Simulation summary

According to r²SCAN, a dilute Yb solute in Hf4ZrC5 [I4/m] has an E_sol(Yb) of 0.22 eV, a dissolution energy of ytterbium at saturation of 0.80 eV and an Yb solute misfit volume ΔV of 2.3 Å^3.